DFT results

Q: What does r2SCAN+rVV10 shifted to the HSE06 gap give for C5H9NO6S [P-1, triclinic]?
A: The refractive index at long wavelengths is 1.64, the electronic permittivity is 2.68, the refractive index at 589 nm is 1.66, the birefringence at long wavelengths is 0.096, the birefringence at 589 nm is 0.096 and the Abbe number is 44.

Task: estimate the r2SCAN shifted to the HSE06 gap result for LaLuO3 [R-3, rhombohedral].
Answer: refractive index at long wavelengths 1.97, electronic permittivity 3.90, refractive index at 589 nm 2.01, birefringence at long wavelengths 0.034, birefringence at 589 nm 0.035 and Abbe number 41

Task: estimate the r2SCAN+U shifted to the HSE06 gap result for Li3Fe3CrO8 [C2/m].
Answer: refractive index at long wavelengths 2.20, electronic permittivity 4.84, refractive index at 589 nm 2.51, birefringence at long wavelengths 0.415, birefringence at 589 nm 0.883 and onset of direct absorption at 1 per μm 2.25 eV

Task: estimate the r2SCAN shifted to the HSE06 gap result for YCuS2 [P21/c].
Answer: refractive index at long wavelengths 2.77, electronic permittivity 7.68, refractive index at 589 nm 3.06, birefringence at long wavelengths 0.084, birefringence at 589 nm 0.153 and onset of direct absorption at 1 per μm 2.31 eV

Task: estimate the r2SCAN shifted to the HSE06 gap result for KCd4V3O12 [Cc, monoclinic].
Answer: refractive index at long wavelengths 2.02, electronic permittivity 4.07, refractive index at 589 nm 2.08, birefringence at long wavelengths 0.069, birefringence at 589 nm 0.078 and Abbe number 24

Q: What does r2SCAN+rVV10 shifted to the HSE06 gap give for Cs2NaYI6 [Fm-3m, cubic]?
A: The refractive index at long wavelengths is 1.89, the electronic permittivity is 3.58, the refractive index at 589 nm is 1.95, the Abbe number is 20, the onset of direct absorption at 1 per μm is 4.31 eV and the computed onset above band gap is 0.18 eV.

Task: estimate the r2SCAN shifted to the HSE06 gap result for HfV4S8 [P6_3/mmc, hexagonal].
Answer: refractive index at long wavelengths 3.79, electronic permittivity 14.3, refractive index at 589 nm 3.59, birefringence at long wavelengths 0.745, birefringence at 589 nm 0.380 and onset of direct absorption at 1 per μm 1.21 eV

Task: estimate the r2SCAN+rVV10 shifted to the HSE06 gap result for Rb2LaBiTe4 [P2/m, monoclinic].
Answer: refractive index at long wavelengths 2.78, electronic permittivity 7.75, refractive index at 589 nm 3.32, birefringence at long wavelengths 0.291, birefringence at 589 nm 0.646 and onset of direct absorption at 1 per μm 2.34 eV

Task: estimate the r2SCAN+rVV10 shifted to the HSE06 gap result for RbGeP [Cm].
Answer: refractive index at long wavelengths 2.22, electronic permittivity 4.93, refractive index at 589 nm 2.42, birefringence at long wavelengths 0.200, birefringence at 589 nm 0.353 and onset of direct absorption at 1 per μm 2.71 eV

Task: estimate the r2SCAN+rVV10 shifted to the HSE06 gap result for Bi3InSe6 [R3m].
Answer: refractive index at long wavelengths 3.84, electronic permittivity 14.8, refractive index at 589 nm 5.13, birefringence at long wavelengths 0.092, birefringence at 589 nm 1.064 and onset of direct absorption at 1 per μm 1.47 eV

Task: estimate the r2SCAN shifted to the HSE06 gap result for TlCeCuS3 [Cmcm, orthorhombic].
Answer: refractive index at long wavelengths 2.79, electronic permittivity 7.78, refractive index at 589 nm 3.45, birefringence at long wavelengths 0.339, birefringence at 589 nm 0.762 and onset of direct absorption at 1 per μm 1.68 eV

Q: What does r2SCAN shifted to the HSE06 gap give for KSbBr2F4 [P4_2/m, tetragonal]?
A: The refractive index at long wavelengths is 1.53, the electronic permittivity is 2.35, the refractive index at 589 nm is 1.55, the birefringence at long wavelengths is 0.091, the birefringence at 589 nm is 0.102 and the Abbe number is 37.

Q: What does r2SCAN shifted to the HSE06 gap give for LuHS [P-6m2]?
A: The refractive index at long wavelengths is 2.66, the electronic permittivity is 7.07, the refractive index at 589 nm is 2.81, the birefringence at long wavelengths is 0.020, the birefringence at 589 nm is 0.049 and the onset of direct absorption at 1 per μm is 2.99 eV.

Q: What does r2SCAN+rVV10 shifted to the HSE06 gap give for BiO(NO3) [Aem2, orthorhombic]?
A: The refractive index at long wavelengths is 2.05, the electronic permittivity is 4.19, the refractive index at 589 nm is 2.11, the birefringence at long wavelengths is 0.137, the birefringence at 589 nm is 0.155 and the Abbe number is 24.

Q: What does r2SCAN shifted to the HSE06 gap give for BaCuPd2F8 [P-1, triclinic]?
A: The refractive index at long wavelengths is 1.73, the electronic permittivity is 2.99, the refractive index at 589 nm is 1.79, the birefringence at long wavelengths is 0.163, the birefringence at 589 nm is 0.205 and the Abbe number is 12.

Task: estimate the r2SCAN+U shifted to the HSE06 gap result for Bi2NiTiO6 [P21/c].
Answer: refractive index at long wavelengths 2.54, electronic permittivity 6.45, refractive index at 589 nm 2.67, birefringence at long wavelengths 0.039, birefringence at 589 nm 0.046 and Abbe number 16